Calculated properties

compound; symmetry; case; method; remark; result
4H-carborundum; -; Ti(Si)-S(C) associate, 4H polytype, charge 0, spin 1, on the quasi-cubic site of C and the quasi-cubic site of Si, about C3v symmetry, nucleus: Si with 3 C at 1.84 to 1.86 Å and 1 S at 2.16 Å, 3.73 Å from the atom with the most spin, mean of 3 alike; PBEsol on HSE06 geometries; -; local spin population from Voronoi analysis 0.039 electrons
m-zirconium(IV) oxide; -; Ta(Zr)-N(O) associate, charge +1, spin 1/2, on the O site with 3 Zr at a mean 2.09 Å, about C1 symmetry, nucleus: Zr with 6 O at 2.03 to 2.26 Å and 1 N at 2.25 Å, 2.25 Å from the atom with the most spin; r²SCAN on HSE06 geometries; this charge is never the stable one; local spin population from Voronoi analysis -0.009 electrons
β-gallium sesquioxide; -; Li(Ga) center, charge -1, spin 1/2, on the Ga site with 4 O at a mean 1.84 Å, about Cs symmetry, nucleus: Ga with 4 O at 1.78 to 1.88 Å, 3.48 Å from the atom with the most spin, mean of 2 alike; r²SCAN on HSE06 geometries; -; local spin population from Voronoi analysis -0.001 electrons
ordered Hf0.5Zr0.5O2; Pc; F(O)-F(O) associate, polar orthorhombic phase, Hf and Zr in alternate (001) planes, charge -1, spin 1/2, on the O site with 1 Hf and 2 Zr at a mean 2.11 Å and the O site with 1 Hf and 2 Zr at a mean 2.11 Å, about C1 symmetry, nucleus: Zr with 6 O at 2.09 to 2.55 Å and 1 F at 2.14 Å, 3.31 Å from the atom with the most spin; DD-PBE0 on HSE06 geometries; this charge is never the stable one; local spin population from Voronoi analysis 0.162 electrons
BN; F-43m; Si on B's site next to a vacancy of B, charge -1, spin 1/2, about Cs symmetry, nucleus: Si with 4 N at 1.62 to 1.74 Å, part of the defect, 3.97 Å from the atom with the most spin; HSE06; -; "local spin population from Voronoi analysis 0.004 electrons; atomic p spin population ρp (PAW sphere) 0.001 electrons; Nd↑ − Nd↓ in the atom's PAW sphere 0.002 electrons"
rutile titanium(IV) oxide; P42/mnm; Co(Ti) center, charge -1, spin 2, about D2h symmetry, nucleus: Ti with 6 O at 1.90 to 1.99 Å, 2.93 Å from the atom with the most spin, mean of 2 alike; DD-PBE0 on HSE06 geometries; the ground state is unsure; local spin population from Voronoi analysis -0.001 electrons
alpha-quartz SiO2; P3221; Ga on Si's site next to Ga on Si's site, charge -1, spin 1/2, about C1 symmetry, nucleus: Si with 4 O at 1.59 to 1.62 Å, 3.99 Å from the atom with the most spin; PBEsol on HSE06 geometries; -; local spin population from Voronoi analysis 0.000 electrons
diamond-cubic Ge; Fd-3m; interstitial vanadium (V, which isn't a vacancy), at the measured lattice, charge +1, spin 2, about Td symmetry, nucleus: Ge with 4 Ge at 2.44 to 2.45 Å, 6.19 Å from the atom with the most spin, mean of 12 alike; PBEsol on HSE06 geometries; not a gapped ground state in this method; local spin population from Voronoi analysis 0.008 electrons
elemental silicon; -; Te(Si)-In(Si) associate, charge 0, spin 1/2, about C3v symmetry, nucleus: Si with 4 Si at 2.35 to 2.36 Å, 3.63 Å from the atom with the most spin, mean of 6 alike; PBEsol on HSE06 geometries; the cell is far too small for this state; local spin population from Voronoi analysis 0.011 electrons
C; Fd-3m; Mg on C's site next to a vacancy of C, charge -2, spin 1, about D3d symmetry, nucleus: C with 4 C at 1.50 to 1.55 Å, 1.5 Å from the atom with the most spin, mean of 12 alike; r²SCAN on HSE06 geometries; -; local spin population from Voronoi analysis 0.004 electrons
gallium mononitride; -; Mn(Ga)-Mg(Ga) associate, charge -1, spin 2, about Cs symmetry, nucleus: Mn with 4 N at 1.89 to 2.02 Å, part of the defect and with the most spin; HSE06; -; "local spin population from Voronoi analysis 3.821 electrons; local s-channel spin population (PAW-sphere projection) 0.024 electrons; atomic p spin population ρp (PAW sphere) 0.051 electrons; Nd↑ − Nd↓ in the atom's PAW sphere 3.656 electrons"
indium monophosphide; -; H(i)-B(In) associate, charge 0, spin 1/2, about C3v symmetry, nucleus: In with 4 P at 2.55 to 2.58 Å, 6.67 Å from the atom with the most spin, mean of 3 alike; r²SCAN on HSE06 geometries; this charge is never the stable one; local spin population from Voronoi analysis 0.009 electrons
gallium monoarsenide; -; H(i)-Se(As) associate, charge +1, spin 1/2, about C3v symmetry, nucleus: Ga with 1 H at 1.69 Å and 3 As at 2.42 Å, 3.45 Å from the atom with the most spin; r²SCAN on HSE06 geometries; this charge is never the stable one; local spin population from Voronoi analysis 0.123 electrons
monoclinic HfO2; P21/c; C on O's site next to Mg on Hf's site, charge +1, spin 1/2, on the O site with 3 Hf at a mean 2.08 Å, about C1 symmetry, nucleus: Hf with 7 O at 2.01 to 2.27 Å and 1 C at 2.66 Å, 2.66 Å from the atom with the most spin; r²SCAN on HSE06 geometries; -; local spin population from Voronoi analysis 0.007 electrons
zircon-type hafnium(IV) silicate; -; Vac(O)-Al(Si) associate, charge 0, spin 1/2, about Cs symmetry, nucleus: Si with 4 O at 1.63 to 1.65 Å, 5.46 Å from the atom with the most spin; HSE06; -; "local spin population from Voronoi analysis 0.004 electrons; local s-channel spin population (PAW-sphere projection) 0.002 electrons; atomic p spin population ρp (PAW sphere) 0.001 electrons; Nd↑ − Nd↓ in the atom's PAW sphere 0.001 electrons"
bixbyite yttrium sesquioxide; -; Zr(Y)-F(O) associate, charge -1, spin 1/2, on the Y site with 6 O at a mean 2.28 Å, about C1 symmetry, nucleus: Y with 6 O at 2.24 to 2.38 Å, 3.71 Å from the atom with the most spin; PBEsol on HSE06 geometries; -; local spin population from Voronoi analysis 0.125 electrons
sinoite (disilicon dinitride oxide); -; Cr(Si) center, charge +1, spin 1/2, about C1 symmetry, nucleus: Si with 1 O at 1.61 Å and 3 N at 1.71 to 1.75 Å, 3.12 Å from the atom with the most spin; HSE06; -; "local spin population from Voronoi analysis 0.007 electrons; local s-channel spin population (PAW-sphere projection) 0.002 electrons; atomic p spin population ρp (PAW sphere) 0.004 electrons; Nd↑ − Nd↓ in the atom's PAW sphere 0.001 electrons"
wurtzite AlN; P63mc; C on N's site next to Y on Al's site, charge 0, spin 1/2, about C3v symmetry, nucleus: Y with 4 N at 2.16 to 2.98 Å and 1 C at 2.22 Å, part of the defect, 2.22 Å from the atom with the most spin; PBEsol on HSE06 geometries; -; local spin population from Voronoi analysis 0.102 electrons
gallium monophosphide; -; Vac(P)-Mg(Ga) associate, charge -3, spin 1/2, about Cs symmetry, nucleus: P with 4 Ga at 2.33 to 2.43 Å, 2.43 Å from the atom with the most spin, mean of 2 alike; r²SCAN on HSE06 geometries; -; local spin population from Voronoi analysis 0.029 electrons
hexagonal lanthanum sesquioxide; -; Vac(O)-Hf(La) associate, charge 0, spin 1/2, on the O site with 4 La at a mean 2.39 Å, about Cs symmetry, nucleus: Hf with 4 O at 2.04 to 2.19 Å, part of the defect, 3.49 Å from the atom with the most spin; r²SCAN on HSE06 geometries; this charge is never the stable one; local spin population from Voronoi analysis 0.039 electrons
zinc-blende Si0.5Ge0.5; -; Ag(Si) center, an ordered alloy, charge +1, spin 1, about Cs symmetry, nucleus: Si with 4 Ge at 2.38 to 2.40 Å, 6.21 Å from the atom with the most spin, mean of 2 alike; r²SCAN on HSE06 geometries; -; local spin population from Voronoi analysis 0.034 electrons
α-Al2O3; R-3c; C on O's site next to Y on Al's site, charge 0, spin 1, about C1 symmetry, nucleus: C with 3 Al at 1.93 to 2.10 Å and 1 Y at 2.35 Å, part of the defect and with the most spin; r²SCAN on HSE06 geometries; -; local spin population from Voronoi analysis 1.473 electrons
beta-trisilicon tetranitride; -; Mg(Si)-B(Si) associate, charge 0, spin 1/2, about C1 symmetry, nucleus: Si with 4 N at 1.70 to 1.92 Å, 2.72 Å from the atom with the most spin; HSE06; -; "local spin population from Voronoi analysis 0.020 electrons; local s-channel spin population (PAW-sphere projection) 0.005 electrons; atomic p spin population ρp (PAW sphere) 0.011 electrons; Nd↑ − Nd↓ in the atom's PAW sphere 0.002 electrons"
magnesium monoxide; -; Vac(Mg)-Ti(Mg) associate, charge +1, spin 1/2, about Cs symmetry, nucleus: Ti with 6 O at 1.87 to 2.11 Å, part of the defect, 4.57 Å from the atom with the most spin; HSE06; HSE06, which gave the structure, may spread the hole too far; "local spin population from Voronoi analysis -0.001 electrons; Nd↑ − Nd↓ in the atom's PAW sphere -0.001 electrons"